| Formula | System | Theory | Remark | Result |
|---|---|---|---|---|
| the aqueous cleavage of the Ge-H bond of GeH2(GeH3)-H (a cluster model of germanium) by OH⁻ with N(CH3)4⁺ | 3 further explicit waters, etchant at 1 mol/L, its parts already together, direct path with no adduct | PBE0-D3(BJ)/SMD//B3LYP-D4 | this method missed its lab check | reactant-complex free energy at 25 °C, referenced to the free reactants 23.6 kJ/mol; Gibbs free energy of the intermediate (bond cleaved, new group on the central atom) relative to the separated reactants at 25 °C 106.0 kJ/mol; G_rel of the product complex (25 °C, reference: infinitely separated reactants) 17.7 kJ/mol |
| aqueous oxidation of the Si-H bond of SiH(CH3)2-H (a cluster model of hydrogen-rich SiC or SiCO) by H2O2 | extra explicit H2O: 3, etchant: 1 mol/L, mechanism: one-step oxidation | LC-ωPBE-D3(BJ)/SMD//B3LYP-D4 | this method missed its lab check | reactant-complex free energy at 25 °C, referenced to the free reactants 27.6 kJ/mol; free energy of activation (ΔG‡) measured from the separate reactants for rupture of the Si-H and O-O bonds to give new Si-O and H-O bonds at 25 °C 166.1 kJ/mol; G_rel of the product complex (25 °C, reference: infinitely separated reactants) -413.7 kJ/mol |
| the aqueous cleavage of the Si-O bond of Si(CH3)(OH)2-OSiH3 (a cluster model of a low-k organosilicate) by water | 4 further explicit waters, in pure water, associative path | r2SCAN-D4/SMD//B3LYP-D4 | this method missed its lab check | reactant-complex free energy at 25 °C, referenced to the free reactants 4.8 kJ/mol; ΔG_TS1 vs. isolated reactants (Si–O bond making plus 2 H transfers, T = 25 °C) 80.0 kJ/mol; Gibbs free energy change for forming the intermediate adduct from the separated reactants at 25 °C 84.2 kJ/mol; G(TS2) − G(separated reactants) for Si–O bond breaking with H transfer at 25 °C 87.6 kJ/mol; G_rel of the product complex (25 °C, reference: infinitely separated reactants) 18.0 kJ/mol |
| aqueous-phase reaction of OH⁻ with Si(SiH₃)(OH)₂-SiH₃ (Si cluster model) that breaks the Si-Si bond | without additional explicit water molecules, etchant 1 mol L⁻¹, associative route | r2SCAN-D4/SMD//B3LYP-D4 | this method missed its lab check; with so few waters the separated reactants lie too high, so the etchant seems too reactive | reactant-complex free energy at 25 °C, referenced to the free reactants -66.4 kJ/mol; ΔG of TS1 for Si-O bond formation at 25 °C with respect to the separate reactants -9.3 kJ/mol; Gibbs energy change from the separated reactants to the first intermediate (adduct) at 25 °C -49.2 kJ/mol; G(TS2) − G(separated reactants) for the Si–Si bond-breaking step at 25 °C -47.2 kJ/mol; relative free energy of the bond-cleaved second intermediate bearing a new group on its center (25 °C, sum of isolated reactants set to zero) -81.9 kJ/mol; Gibbs free energy change at 25 °C from the isolated reactants to the third transition state (transfer of hydrogen) -85.0 kJ/mol |
| the aqueous oxidation of the Si-C bond of Si(OH)F2-CH2SiH3 (a cluster model of SiC or SiCO) by H2O2 | 3 further explicit waters, etchant at 1 mol/L, multistep oxidation | PBE0-D3(BJ)/SMD//B3LYP-D4 | this method missed its lab check | reactant-complex free energy at 25 °C, referenced to the free reactants 17.9 kJ/mol; Gibbs free energy change for forming the intermediate adduct from the separated reactants at 25 °C 58.9 kJ/mol; ΔG of TS2 relative to the separated reactants (C–O formation, Si–C and O–O cleavage, H transfer, 25 °C) 118.8 kJ/mol; G_rel of the product complex (25 °C, reference: infinitely separated reactants) -296.2 kJ/mol |
| aqueous oxidation of the Si-B bond of SiH2(OH)-BH3⁻ (a cluster model of boron-doped silicon) by H2O2 with F⁻ | microsolvated by 3 additional waters, 1 M etchant with its components preassociated, oxidation in a single step | DLPNO-CCSD(T)/CBS//B3LYP-D4 plus ωB97M-V/SMD solvation | this method missed its lab check; continuum solvation is poor at so high a charge | reactant-complex free energy at 25 °C, referenced to the free reactants 26.1 kJ/mol; TS free energy vs. isolated reactants (Si-O and B-O made, Si-B and O-O broken, with H transfer) at 25 °C 133.8 kJ/mol; G_rel of the product complex (25 °C, reference: infinitely separated reactants) -472.3 kJ/mol |
| the aqueous cleavage of the Si-O bond of SiF3-OSiH3 (a cluster model of SiO2) by acid hydrolysis with H3O⁺ | 6 further explicit waters, etchant at 1 mol/L, associative path | ωB97M-V/C-PCM//B3LYP-D4 | this method missed its lab check; probably too high, as the hydronium must stay beside the bond | reactant-complex free energy at 25 °C, referenced to the free reactants 33.5 kJ/mol; ΔG of TS1 for Si-O bond formation at 25 °C with respect to the separate reactants 46.9 kJ/mol; Gibbs energy change from the separated reactants to the first intermediate (adduct) at 25 °C 44.9 kJ/mol; free energy of intermediate 2 (an adduct) with respect to the isolated reactants at 25 °C 41.6 kJ/mol; Gibbs free energy change at 25 °C from the isolated reactants to the third transition state (transfer of hydrogen) 51.7 kJ/mol; G_rel of the 3rd intermediate (adduct, T = 25 °C, zero at isolated reactants) 50.6 kJ/mol |
| HF₂⁻ attack on a Ga(OH)₂(H₂O)-OGa(OH)₂(H₂O) cluster representing Ga₂O₃ with Ga–O bond rupture in aqueous medium | 3 additional explicit waters, etchant concentration 1 mol/L, via initial coordination of the entering group to the metal | PBE0-D3(BJ)/SMD//B3LYP-D4 | this method missed its lab check; includes the metal's uptake of water; the metal may hold too few waters; forms with a further bridge, which can be much lower, were left out | reactant-complex free energy at 25 °C, referenced to the free reactants 1.3 kJ/mol; ΔG of TS1 for Ga-F bond formation at 25 °C with respect to the separate reactants 11.9 kJ/mol |
| hydrolysis of the Si–O bond in the SiO₂ cluster model SiF₃-OSi(OH)₃ by H2O in aqueous solution | microsolvated with 1 extra H2O, in neat H2O, associative (via adduct) | DLPNO-CCSD(T)/CBS//B3LYP-D4 plus ωB97M-V/SMD solvation | this method missed its lab check | reactant-complex free energy at 25 °C, referenced to the free reactants 11.0 kJ/mol; ΔG of TS1 for Si-O bond formation at 25 °C with respect to the separate reactants 28.3 kJ/mol; Gibbs energy change from the separated reactants to the first intermediate (adduct) at 25 °C 24.1 kJ/mol; G(TS2) − G(separated reactants) for H transfer at 25 °C 41.5 kJ/mol; free energy of intermediate 2 (an adduct) with respect to the isolated reactants at 25 °C 39.4 kJ/mol; G_rel of the 3rd intermediate (adduct, T = 25 °C, zero at isolated reactants) 41.2 kJ/mol |
| the aqueous cleavage of the Si-N bond of SiF3-N(SiH3)2 (a cluster model of silicon nitride) by water | 4 further explicit waters, in pure water, associative path | PBE0-D3(BJ)/SMD//B3LYP-D4 | this method missed its lab check | reactant-complex free energy at 25 °C, referenced to the free reactants 30.1 kJ/mol; Gibbs energy change from the separated reactants to the first intermediate (adduct) at 25 °C 5.4 kJ/mol; G(TS2) − G(separated reactants) for H transfer at 25 °C 5.4 kJ/mol; free energy of intermediate 2 (an adduct) with respect to the isolated reactants at 25 °C 6.2 kJ/mol; Gibbs free energy change at 25 °C from the isolated reactants to the third transition state (transfer of hydrogen) 29.7 kJ/mol; G_rel of the 3rd intermediate (adduct, T = 25 °C, zero at isolated reactants) 9.6 kJ/mol |
| wet-etch step in which HF in water breaks the Si-Ge bond of the SiGe cluster model Si(OH)₃-Ge(GeH₃)₃ | microsolvated by 3 extra waters, 1 mol/L etchant, associative route | ωB97M-V/C-PCM//B3LYP-D4 | this method missed its lab check | reactant-complex free energy at 25 °C, referenced to the free reactants 20.8 kJ/mol; ΔG_TS1 vs. isolated reactants (Si–F bond making plus 2 H transfers, T = 25 °C) 64.6 kJ/mol; Gibbs energy change from the separated reactants to the first intermediate (adduct) at 25 °C 50.1 kJ/mol; ΔG of TS2 vs. separated reactants (Si–Ge cleavage, 25 °C) 51.6 kJ/mol; relative free energy of the bond-cleaved second intermediate bearing a new group on its center (25 °C, sum of isolated reactants set to zero) 34.2 kJ/mol; Gibbs free energy change at 25 °C from the isolated reactants to the third transition state (transfer of hydrogen) 27.6 kJ/mol |
| F⁻-assisted H₂O₂ oxidation of the Si–H bond in SiH₃-H in water | 3 more explicit waters, c(etchant) = 1 mol/L, etchant preassembled, oxidation in multiple steps | LC-ωPBE-D3(BJ)/SMD//B3LYP-D4 | this method missed its lab check | reactant-complex free energy at 25 °C, referenced to the free reactants 18.0 kJ/mol; ΔG_TS1 vs. isolated reactants (Si–O bond making plus 2 H transfers, T = 25 °C) 75.0 kJ/mol; Gibbs free energy change for forming the intermediate adduct from the separated reactants at 25 °C 76.8 kJ/mol; G_rel of TS2 (H–O formation + Si–H scission + O–O scission + H transfer, 25 °C, zero at isolated reactants) 141.2 kJ/mol; G_rel of the product complex (25 °C, reference: infinitely separated reactants) -404.2 kJ/mol |
| rupture of the silicon–oxygen bond of the low-k organosilicate model compound Si(CH₃)(OH)₂-OSi(OH)₃ by the H₂PO₄⁻ anion in an aqueous medium | microsolvated by 3 extra waters, 1 mol/L etchant, associative route | ωB97M-V/C-PCM//B3LYP-D4 | this method missed its lab check | reactant-complex free energy at 25 °C, referenced to the free reactants -22.0 kJ/mol; ΔG of TS1 for Si-O bond formation at 25 °C with respect to the separate reactants 40.9 kJ/mol; Gibbs free energy change for forming the intermediate adduct from the separated reactants at 25 °C 38.7 kJ/mol; G(TS2) − G(separated reactants) for Si–O bond breaking with H transfer at 25 °C 68.6 kJ/mol; G_rel of the product complex (25 °C, reference: infinitely separated reactants) -7.6 kJ/mol |
| wet-etch cleavage of the Si-C bond of SiF₃-CH₂OH by F⁻ in water (cluster stand-in for an as-deposited or plasma-exposed low-k film) | microsolvated by 3 extra waters, 1 mol/L etchant, associative route | LC-ωPBE-D3(BJ)/SMD//B3LYP-D4 | this method missed its lab check | reactant-complex free energy at 25 °C, referenced to the free reactants 32.7 kJ/mol; Gibbs energy change from the separated reactants to the first intermediate (adduct) at 25 °C -23.1 kJ/mol; Gibbs free energy of TS2 (Si–O bond formation) relative to the separated reactants at 25 °C 2.3 kJ/mol; free energy of intermediate 2 (an adduct) with respect to the isolated reactants at 25 °C -3.2 kJ/mol; free energy of transition state 3 relative to the isolated reactants, Si-C rupture and H transfer, 25 °C 100.6 kJ/mol; G_rel of the product complex (25 °C, reference: infinitely separated reactants) -127.1 kJ/mol |
| aqueous oxidation of the Si-Si bond of SiH(OH)-SiH2 in the ring SiH(OH)(SiH2)5 (a cluster model of amorphous silicon) by H2O2 | stepwise oxidation mechanism, 3 additional explicit waters, etchant concentration 1 mol/L | LC-ωPBE-D3(BJ)/SMD//B3LYP-D4 | this method missed its lab check | reactant-complex free energy at 25 °C, referenced to the free reactants 20.9 kJ/mol; ΔG_TS1 vs. isolated reactants (Si–O bond making plus 3 H transfers, T = 25 °C) 93.1 kJ/mol; Gibbs free energy change for forming the intermediate adduct from the separated reactants at 25 °C 83.7 kJ/mol; ΔG(isolated reactants → TS2) at 25 °C (Si-O formation, Si-Si and O-O cleavage and 2 H transfers in TS2) 106.1 kJ/mol; G_rel of the product complex (25 °C, reference: infinitely separated reactants) -490.6 kJ/mol |
| hydrolytic Si–O bond cleavage in the titanium silicate cluster Si(OH)₃-OTi(OH)₃ with aqueous H₃O⁺ as the acid | microsolvated by 3 extra waters, 1 mol/L etchant, associative route | r2SCAN-D4/SMD//B3LYP-D4 | this method missed its lab check; includes the metal's uptake of water; the metal may hold too few waters; forms with a further bridge, which can be much lower, were left out | reactant-complex free energy at 25 °C, referenced to the free reactants 2.2 kJ/mol; ΔG_TS1 referenced to the separate reactants (Si–O bond making and H transfer, T = 25 °C) 36.8 kJ/mol; Gibbs free energy change for forming the intermediate adduct from the separated reactants at 25 °C 36.5 kJ/mol; ΔG of TS2 vs. separated reactants (Si–O cleavage, 25 °C) 47.5 kJ/mol; G_rel of the product complex (25 °C, reference: infinitely separated reactants) 19.4 kJ/mol |
| wet-etch step in which HCl in water breaks the Hf-O bond of the HfO₂ cluster model HfF₃-OHf(OH)₃ | pathway with the new ligand coordinating to the metal first, 3 additional explicit waters, preformed etchant complex at 1 mol/L | LC-ωPBE-D3(BJ)/SMD//B3LYP-D4 | this method missed its lab check; includes the metal's uptake of water; the metal may hold too few waters; forms with a further bridge, which can be much lower, were left out | reactant-complex free energy at 25 °C, referenced to the free reactants -129.2 kJ/mol; ΔG of TS1 for Hf-Cl bond formation at 25 °C with respect to the separate reactants -94.6 kJ/mol; Gibbs free energy change from the separated reactants to the bond-intact intermediate bearing a new non-water ligand on the metal center at 25 °C -154.5 kJ/mol; ΔG of TS2 vs. separated reactants (Hf–O cleavage, 25 °C) -88.1 kJ/mol; G_rel of the product complex (25 °C, reference: infinitely separated reactants) -111.4 kJ/mol |
| OH⁻-induced splitting of the Si–Si linkage in SiH₂F-SiH₃ (a molecular model of silicon) in water with N(CH₃)₄⁺ present | explicit solvation by 3 extra waters, 1 molar etchant in preassociated form, associative channel | ωB97M-V/C-PCM//B3LYP-D4 | this method missed its lab check | reactant-complex free energy at 25 °C, referenced to the free reactants 31.7 kJ/mol; Gibbs free energy change for forming the intermediate adduct from the separated reactants at 25 °C -32.7 kJ/mol; TS2 free energy referenced to the infinitely separated reactants (Si–Si bond rupture and H transfer, 25 °C) -12.0 kJ/mol; G_rel of the product complex (25 °C, reference: infinitely separated reactants) -138.8 kJ/mol |
| wet-etch step in which HCl in water breaks the Ga-O bond of the Ga₂O₃ cluster model GaCl₂(H₂O)-OGa(OH)₂(H₂O) | pathway with the new ligand coordinating to the metal first, 3 additional explicit waters, preformed etchant complex at 1 mol/L | LC-ωPBE-D3(BJ)/SMD//B3LYP-D4 | this method missed its lab check; includes the metal's uptake of water; the metal may hold too few waters; forms with a further bridge, which can be much lower, were left out | reactant-complex free energy at 25 °C, referenced to the free reactants -28.5 kJ/mol; ΔG of TS1 for Ga-Cl bond formation at 25 °C with respect to the separate reactants 4.0 kJ/mol; Gibbs free energy change from the separated reactants to the bond-intact intermediate bearing a new non-water ligand on the metal center at 25 °C -35.7 kJ/mol; ΔG of TS2 vs. separated reactants (Ga–O cleavage, 25 °C) 3.1 kJ/mol; G_rel of the product complex (25 °C, reference: infinitely separated reactants) -23.6 kJ/mol |
| Si-C scission in SiF₃-CH₂Cl by H₃O⁺-mediated hydrolysis in water, modelling a low-k film before or after plasma exposure | microsolvated by 3 extra waters, 1 mol/L etchant, associative route | r2SCAN-D4/SMD//B3LYP-D4 | this method missed its lab check; probably too high, as the hydronium must stay beside the bond | reactant-complex free energy at 25 °C, referenced to the free reactants 35.5 kJ/mol; ΔG_TS1 referenced to the separate reactants (Si–O bond making and H transfer, T = 25 °C) 72.3 kJ/mol; Gibbs free energy change for forming the intermediate adduct from the separated reactants at 25 °C 58.5 kJ/mol; Gibbs energy of the second transition state relative to the separated reactants, Si–O forms, Si–C breaks and H transfer, 25 °C 159.1 kJ/mol; G_rel of the product complex (25 °C, reference: infinitely separated reactants) -62.0 kJ/mol |
| Ge-Ge bond of the germanium cluster model Ge(GeH₃)₃-GeH₃ undergoing oxidation by peroxyacetic acid plus HF in aqueous solution | microsolvated by 3 additional waters, 1 M etchant with its components preassociated, oxidation in a single step | ωB97M-V/C-PCM//B3LYP-D4 | this method missed its lab check | reactant-complex free energy at 25 °C, referenced to the free reactants 39.4 kJ/mol; G_rel of the product complex (25 °C, reference: infinitely separated reactants) -307.9 kJ/mol |
| the aqueous cleavage of the Si-F bond of Si(OH)3-F by water | 2 further explicit waters, in pure water, associative path | ωB97M-V/SMD//B3LYP-D4 | this method missed its lab check | reactant-complex free energy at 25 °C, referenced to the free reactants 9.1 kJ/mol; ΔG of TS1 for Si-O bond formation at 25 °C with respect to the separate reactants 37.6 kJ/mol; Gibbs energy change from the separated reactants to the first intermediate (adduct) at 25 °C 36.8 kJ/mol; free energy of intermediate 2 (an adduct) with respect to the isolated reactants at 25 °C 65.8 kJ/mol; Gibbs free energy at 25 °C of the 3rd activated complex (Si-F bond scission plus 2 hydrogen transfers) minus that of the isolated reactants 78.1 kJ/mol; G_rel of the product complex (25 °C, reference: infinitely separated reactants) 36.8 kJ/mol |
| aqueous Ta-O scission with F⁻ as the etching species (TaO(OH)₂-OTaO(OH)₂ cluster for Ta₂O₅) | 2 additional explicit waters, etchant concentration 1 mol/L, via initial coordination of the entering group to the metal | LC-ωPBE-D3(BJ)/SMD//B3LYP-D4 | this method missed its lab check; includes the metal's uptake of water; the metal may hold too few waters; forms with a further bridge, which can be much lower, were left out | reactant-complex free energy at 25 °C, referenced to the free reactants -51.1 kJ/mol; ΔG of TS1 for Ta-F bond formation at 25 °C with respect to the separate reactants -34.0 kJ/mol; Gibbs free energy change from the separated reactants to the bond-intact intermediate bearing a new non-water ligand on the metal center at 25 °C -88.8 kJ/mol; G_rel of the product complex (25 °C, reference: infinitely separated reactants) -48.1 kJ/mol |
| aqueous oxidation of the Si-P bond of Si(OH)3-PH2 (a cluster model of phosphorus-doped silicon) by HO2⁻ | stepwise oxidation mechanism, 3 additional explicit waters, etchant concentration 1 mol/L | LC-ωPBE-D3(BJ)/SMD//B3LYP-D4 | this method missed its lab check | reactant-complex free energy at 25 °C, referenced to the free reactants -19.1 kJ/mol; ΔG of TS1 for Si-O bond formation at 25 °C with respect to the separate reactants 25.5 kJ/mol; Gibbs energy change from the separated reactants to the first intermediate (adduct) at 25 °C 8.5 kJ/mol; ΔG of TS2 vs. separated reactants (Si–P cleavage, 25 °C) 29.2 kJ/mol; relative free energy of the bond-cleaved second intermediate bearing a new group on its center (25 °C, sum of isolated reactants set to zero) -5.9 kJ/mol; TS3 ΔG relative to infinitely separated reactants, P-O bond formation and O-O bond cleavage, 25 °C 64.1 kJ/mol |
| aqueous oxidation of the Si-H bond of SiH(GeH₃)₂-H (a SiGe cluster model) by H₂O₂ with F⁻ | 3 more explicit waters, c(etchant) = 1 mol/L, etchant preassembled, oxidation in multiple steps | r2SCAN-D4/SMD//B3LYP-D4 | this method missed its lab check | reactant-complex free energy at 25 °C, referenced to the free reactants 22.6 kJ/mol; ΔG_TS1 vs. isolated reactants (Si–O bond making plus 2 H transfers, T = 25 °C) 70.3 kJ/mol; Gibbs free energy change for forming the intermediate adduct from the separated reactants at 25 °C 63.5 kJ/mol; G_rel of TS2 (H–O formation + Si–H scission + O–O scission + H transfer, 25 °C, zero at isolated reactants) 80.1 kJ/mol; G_rel of the product complex (25 °C, reference: infinitely separated reactants) -388.5 kJ/mol |
| aqueous cleavage of the Sn-O bond of Sn(CH3)(OH)2-OSn(OH)2CH3 (a cluster model of a tin-oxo resist) by HO2⁻ (keeping its O-O bond) | 3 additional explicit waters, etchant concentration 1 mol/L, via initial coordination of the entering group to the metal | ωB97M-V/C-PCM//B3LYP-D4 | this method missed its lab check; includes the metal's uptake of water; the metal may hold too few waters; forms with a further bridge, which can be much lower, were left out | reactant-complex free energy at 25 °C, referenced to the free reactants -78.4 kJ/mol; ΔG_TS1 vs. isolated reactants (Sn–O bond making plus 2 H transfers, T = 25 °C) -47.0 kJ/mol; Gibbs free energy change from the separated reactants to the bond-intact intermediate bearing a new non-water ligand on the metal center at 25 °C -67.8 kJ/mol; ΔG of TS2 vs. separated reactants (Sn–O cleavage, 25 °C) -44.3 kJ/mol |
| Si–Ge bond cleavage in SiH₃-GeH₃ (a cluster model of SiGe) by aqueous F⁻ in the presence of NH₄⁺ | explicit solvation by 3 extra waters, 1 molar etchant in preassociated form, associative channel | ωB97M-V/C-PCM//B3LYP-D4 | this method missed its lab check | reactant-complex free energy at 25 °C, referenced to the free reactants 45.6 kJ/mol; ΔG of TS1 for Si-F bond formation at 25 °C with respect to the separate reactants 66.7 kJ/mol; Gibbs energy change from the separated reactants to the first intermediate (adduct) at 25 °C 45.3 kJ/mol; relative free energy of the bond-cleaved second intermediate bearing a new group on its center (25 °C, sum of isolated reactants set to zero) 61.2 kJ/mol; relative free energy ΔG of the bond-cleaved intermediate Int3 bearing a new group on the centre at 25 °C (separated reactants taken as zero) 58.8 kJ/mol; G(TS4) − G(separated reactants) for H transfer at 25 °C 66.6 kJ/mol |
| cleavage of the Ge–Ge bond in the Ge cluster model Ge(OH)F₂-GeH₃ by aqueous OH⁻ | microsolvated by 3 extra waters, 1 mol/L etchant, associative route | PBE0-D3(BJ)/SMD//B3LYP-D4 | this method missed its lab check | reactant-complex free energy at 25 °C, referenced to the free reactants -5.1 kJ/mol; ΔG_TS1 vs. isolated reactants (Ge–O bond making plus 2 H transfers, T = 25 °C) 21.7 kJ/mol; Gibbs energy change from the separated reactants to the first intermediate (adduct) at 25 °C -39.9 kJ/mol; G(TS2) − G(separated reactants) for the Ge–Ge bond-breaking step at 25 °C 80.8 kJ/mol; relative free energy of the bond-cleaved second intermediate bearing a new group on its center (25 °C, sum of isolated reactants set to zero) 70.3 kJ/mol; Gibbs free energy change at 25 °C from the isolated reactants to the third transition state (transfer of hydrogen) 73.8 kJ/mol |
| Si-H bond cleavage in SiH(SiH₃)(OH)-H (Si cluster model) by aqueous F⁻ | microsolvated by 3 extra waters, 1 mol/L etchant, associative route | PBE0-D3(BJ)/SMD//B3LYP-D4 | this method missed its lab check | reactant-complex free energy at 25 °C, referenced to the free reactants 18.1 kJ/mol; Gibbs free energy change for forming the intermediate adduct from the separated reactants at 25 °C 35.8 kJ/mol; relative Gibbs free energy of transition state 2 at 25 °C (Si–H bond cleavage plus 2 H transfers, separated reactants = 0) 76.4 kJ/mol; G_rel of the product complex (25 °C, reference: infinitely separated reactants) -38.0 kJ/mol |
| aqueous-phase silicon–nitrogen bond scission by two HF in silicon nitride modeled as the Si(OH)₃-NHSi(OH)₃ cluster | explicit solvation by 3 extra waters, 1 molar etchant in preassociated form, associative channel | LC-ωPBE-D3(BJ)/SMD//B3LYP-D4 | this method missed its lab check | reactant-complex free energy at 25 °C, referenced to the free reactants 15.7 kJ/mol; ΔG_TS1 vs. isolated reactants (Si–F bond making plus 2 H transfers, T = 25 °C) 37.8 kJ/mol; Gibbs free energy change for forming the intermediate adduct from the separated reactants at 25 °C -9.4 kJ/mol; ΔG of TS2 vs. separated reactants (Si–N cleavage, 25 °C) 7.2 kJ/mol; G_rel of the product complex (25 °C, reference: infinitely separated reactants) -52.0 kJ/mol |
| etch reaction of GeH₂(OH)-GeH₃ with NH₄⁺/HF₂⁻ (germanium cluster model, Ge-Ge bond breaking, aqueous) | direct mechanism with no adduct intermediate, 3 additional explicit waters, preformed etchant complex at 1 mol/L | ωB97M-V/SMD//B3LYP-D4 | this method missed its lab check | reactant-complex free energy at 25 °C, referenced to the free reactants 25.6 kJ/mol; Gibbs free energy of TS1 relative to the separated reactants (Ge-F formation, Ge-Ge cleavage, 2 H transfers) at 25 °C 131.3 kJ/mol; Gibbs free energy of the intermediate (bond cleaved, new group on the central atom) relative to the separated reactants at 25 °C 121.3 kJ/mol; G(TS2) − G(separated reactants) for H transfer at 25 °C 123.7 kJ/mol; G_rel of the product complex (25 °C, reference: infinitely separated reactants) -4.2 kJ/mol |
| aqueous Ge–O cleavage reaction between F⁻ and Ge(OH)₃-OSiH₃ (a molecular model of the oxide of SiGe) | microsolvated by 6 extra waters, 1 mol/L etchant, associative route | ωB97M-V/SMD//B3LYP-D4 | this method missed its lab check | reactant-complex free energy at 25 °C, referenced to the free reactants -0.3 kJ/mol; ΔG of TS1 for Ge-F bond formation at 25 °C with respect to the separate reactants 24.7 kJ/mol; Gibbs free energy change for forming the intermediate adduct from the separated reactants at 25 °C -4.1 kJ/mol; ΔG of TS2 vs. separated reactants (Ge–O cleavage, 25 °C) 49.5 kJ/mol; G_rel of the product complex (25 °C, reference: infinitely separated reactants) 11.6 kJ/mol |